LAK on r2SCAN geometries run on amorphous In-Zn oxide (In:Zn = 1:5), Zn atom (bonded to 4 O and 1 H; to 4 O without the defect; 2.16 Å from the defect) at interstitial H (charge -1; as H on metal; nearest metals Zn at 1.6 Å, Zn at 1.8 Å, Zn at 2.2 Å, Zn at 3.3 Å and Zn at 3.3 Å) (remark: such values missed their lab check; a learned potential made the glass; usually not the lowest form at this charge; includes a lasting rearrangement of the glass) finished: C_Q(⁶⁷Zn) = 23.9 MHz
r2SCAN meta-GGA run on amorphous phase of In-Ga-Zn-O with 2:1:3 cation stoichiometry, Zn atom (bonded to 4 O; 3.86 Å from the defect) at an O vacancy (charge 0; the missing O was bonded to 2 In, 1 Ga and 1 Zn; nearest metals In at 2.3 Å, In at 2.4 Å, Zn at 2.5 Å, Ga at 3.0 Å and Zn at 3.2 Å) (remark: such values missed their lab check; a learned potential made the glass) finished: C_Q(⁶⁷Zn) = -24.7 MHz, EFG tensor asymmetry = 0.78